Within HSE06 on r²SCAN geometries, an In atom (bonded to 5 O at 2.06 to 2.19 Å) in amorphous InGaZnO4 of low density (5.53 g/cm³) (defect-free, quenched sample 8) (remark: such values missed their lab check, which had only other elements; a learned potential made the glass) is found to have a ¹¹⁵In quadrupole coupling C_Q (eQV_zz/h) of 219 MHz.